First-principles data

Task: estimate the DFT-r2SCAN result for the (11-21) surface of AlSb [P63mc] (remark: may be polar).
Answer: surface formation energy 0.78 J/m²